Computed values

* YRh₂Si in P6₃/mmc: r2SCAN formation energy per atom -1.07 eV per atom